Calculated properties

With SOGGA, we obtain for Mg2CuAlSe4 (space group I-42m) a lowest optical phonon frequency at Γ (imaginary shown as negative) of 56.59 cm⁻¹. With EAM (force field), we obtain for Au3Cu (space group I4/mmm) a lowest optical phonon frequency at Γ (imaginary shown as negative) of 90.49 cm⁻¹. Calculations on LuNaO2 (space group P6_3/mmc, no. 194) (external pressure of 2 GPa) with r2SCAN meta-GGA yield a lowest optical phonon frequency at Γ (imaginary shown as negative) of 36.74 cm⁻¹, an average ε∞ of 3.431, a long-wavelength index of refraction (isotropic average) of 1.852 and a Δn (ne − no) of -0.231. Calculations on Sn2GeSi5 (space group P3m1, no. 156) (-0.8% (0001) biaxial strain) with PET-OMat-S (machine-learned potential) yield a lowest optical phonon frequency at Γ (imaginary shown as negative) of 45.41 cm⁻¹.